Simulation summary

compound, case, functional, remark, result
isolated Xe⁰–W⁰ atom pair, "lowest-energy state found, with respect to the isolated atoms", scalar-relativistic r2SCAN, not checked against measurements, energy relative to the separated atoms at R = 0.4 Å 8534.9 eV; energy relative to the separated atoms at R = 0.45 Å 5908.7 eV; energy relative to the separated atoms at R = 0.5 Å 4231.0 eV; energy relative to the separated atoms at R = 0.6 Å 2329.7 eV; energy relative to the separated atoms at R = 0.7 Å 1341.1 eV; energy relative to the separated atoms at R = 0.8 Å 798.4 eV
an isolated pair of neutral Mo and Rh atoms, "lowest electronic state found, relative to the separate atoms", scalar-relativistic LDA, not checked against measurements, energy relative to the separated atoms at R = 1.3 Å 35.11 eV; energy relative to the separated atoms at R = 1.4 Å 18.24 eV; energy relative to the separated atoms at R = 1.5 Å 8.000 eV; energy relative to the separated atoms at R = 1.6 Å 1.929 eV; energy relative to the separated atoms at R = 1.8 Å -3.441 eV; energy relative to the separated atoms at R = 2 Å -4.739 eV
isolated Nb⁰–Tc⁰ atom pair, "lowest-energy state found, with respect to the isolated atoms", scalar-relativistic LDA, not checked against measurements, energy relative to the separated atoms at R = 1.3 Å 28.34 eV; energy relative to the separated atoms at R = 1.4 Å 12.05 eV; energy relative to the separated atoms at R = 1.5 Å 2.284 eV; energy relative to the separated atoms at R = 1.6 Å -3.345 eV; energy relative to the separated atoms at R = 1.8 Å -7.759 eV; energy relative to the separated atoms at R = 2 Å -7.984 eV
an isolated pair of neutral Ar and Rh atoms, "lowest electronic state found, relative to the separate atoms", scalar-relativistic LDA, not checked against measurements, energy relative to the separated atoms at R = 0.6 Å 832.2 eV; energy relative to the separated atoms at R = 0.7 Å 501.4 eV; energy relative to the separated atoms at R = 0.8 Å 296.9 eV; energy relative to the separated atoms at R = 0.9 Å 177.2 eV; energy relative to the separated atoms at R = 1 Å 108.7 eV; energy relative to the separated atoms at R = 1.1 Å 68.50 eV
isolated Ca⁰–Cs⁰ atom pair, "lowest-energy state found, with respect to the isolated atoms", scalar-relativistic MP2, not checked against measurements, energy relative to the separated atoms at R = 1.5 Å 37.73 eV; energy relative to the separated atoms at R = 1.6 Å 27.76 eV; energy relative to the separated atoms at R = 2 Å 8.981 eV; energy relative to the separated atoms at R = 2.2 Å 5.685 eV; energy relative to the separated atoms at R = 2.4 Å 3.769 eV; energy relative to the separated atoms at R = 2.6 Å 2.656 eV
isolated Ne⁰–As⁰ atom pair, "lowest-energy state found, with respect to the isolated atoms", scalar-relativistic LDA, not checked against measurements, energy relative to the separated atoms at R = 1.6 Å 4.102 eV; energy relative to the separated atoms at R = 1.8 Å 2.395 eV; energy relative to the separated atoms at R = 2 Å 1.402 eV; energy relative to the separated atoms at R = 2.2 Å 0.673 eV; energy relative to the separated atoms at R = 2.4 Å 0.297 eV; energy relative to the separated atoms at R = 2.6 Å 0.111 eV
isolated Kr⁰–Cs⁰ atom pair, "lowest-energy state found, with respect to the isolated atoms", scalar-relativistic MP2, not checked against measurements, energy relative to the separated atoms at R = 2.6 Å 1.842 eV; energy relative to the separated atoms at R = 2.8 Å 0.964 eV; energy relative to the separated atoms at R = 3 Å 0.500 eV; energy relative to the separated atoms at R = 3.25 Å 0.222 eV; energy relative to the separated atoms at R = 3.5 Å 0.103 eV; energy relative to the separated atoms at R = 3.75 Å 0.053 eV
isolated Ge⁰–Ir⁰ atom pair, "lowest-energy state found, with respect to the isolated atoms", scalar-relativistic LDA, not checked against measurements, energy relative to the separated atoms at R = 0.35 Å 8470.6 eV; energy relative to the separated atoms at R = 0.4 Å 5776.5 eV; energy relative to the separated atoms at R = 0.45 Å 4070.1 eV; energy relative to the separated atoms at R = 0.5 Å 2918.2 eV; energy relative to the separated atoms at R = 0.6 Å 1522.9 eV; energy relative to the separated atoms at R = 0.7 Å 838.0 eV
isolated Ar⁰–Se⁰ atom pair, "lowest-energy state found, with respect to the isolated atoms", scalar-relativistic CCSD(T), not checked against measurements, energy relative to the separated atoms at R = 2.6 Å 0.582 eV; energy relative to the separated atoms at R = 2.8 Å 0.279 eV; energy relative to the separated atoms at R = 3 Å 0.121 eV; energy relative to the separated atoms at R = 3.25 Å 0.031 eV
isolated Zn⁰–Bi⁰ atom pair, "lowest-energy state found, with respect to the isolated atoms", scalar-relativistic PBE0, "not checked against measurements; lacks spin-orbit coupling, which matters here", energy relative to the separated atoms at R = 1.8 Å 6.201 eV; energy relative to the separated atoms at R = 2 Å 2.411 eV; energy relative to the separated atoms at R = 2.2 Å 0.833 eV; energy relative to the separated atoms at R = 2.4 Å 0.247 eV; energy relative to the separated atoms at R = 2.6 Å -0.129 eV; energy relative to the separated atoms at R = 2.8 Å -0.244 eV
isolated Ne⁰–Al⁰ atom pair, "lowest-energy state found, with respect to the isolated atoms", scalar-relativistic PBE0, not checked against measurements, energy relative to the separated atoms at R = 2.6 Å 0.113 eV; energy relative to the separated atoms at R = 2.8 Å 0.053 eV; energy relative to the separated atoms at R = 3 Å 0.021 eV
isolated O⁰–Ca⁰ atom pair, "lowest-energy state found, with respect to the isolated atoms", scalar-relativistic PBE0, not checked against measurements, energy relative to the separated atoms at R = 0.35 Å 1029.8 eV; energy relative to the separated atoms at R = 0.4 Å 751.0 eV; energy relative to the separated atoms at R = 0.45 Å 564.4 eV; energy relative to the separated atoms at R = 0.5 Å 426.4 eV; energy relative to the separated atoms at R = 0.6 Å 236.9 eV; energy relative to the separated atoms at R = 0.7 Å 130.1 eV
an isolated pair of neutral Ni atoms, "lowest electronic state found, relative to the separate atoms", scalar-relativistic MP2, "not checked against measurements; less sure, as one determinant describes the pair poorly; far from CCSD(T), as second order isn't enough", energy relative to the separated atoms at R = 1.6 Å -0.861 eV
isolated P⁰–Fe⁰ atom pair, "lowest-energy state found, with respect to the isolated atoms", scalar-relativistic MP2, not checked against measurements, energy relative to the separated atoms at R = 0.2 Å 7478.6 eV; energy relative to the separated atoms at R = 0.25 Å 4766.2 eV; energy relative to the separated atoms at R = 0.3 Å 3114.8 eV; energy relative to the separated atoms at R = 0.35 Å 2110.9 eV; energy relative to the separated atoms at R = 0.4 Å 1480.2 eV; energy relative to the separated atoms at R = 0.45 Å 1064.0 eV
isolated B⁰–Pd⁰ atom pair, "lowest-energy state found, with respect to the isolated atoms", scalar-relativistic Hartree-Fock, not checked against measurements, energy relative to the separated atoms at R = 0.4 Å 903.1 eV; energy relative to the separated atoms at R = 0.45 Å 654.4 eV; energy relative to the separated atoms at R = 0.5 Å 487.0 eV; energy relative to the separated atoms at R = 0.6 Å 283.2 eV; energy relative to the separated atoms at R = 0.7 Å 165.7 eV; energy relative to the separated atoms at R = 0.8 Å 93.66 eV
isolated O⁰–Cl⁰ atom pair, "lowest-energy state found, with respect to the isolated atoms", scalar-relativistic Hartree-Fock, not checked against measurements, energy relative to the separated atoms at R = 1.4 Å 0.395 eV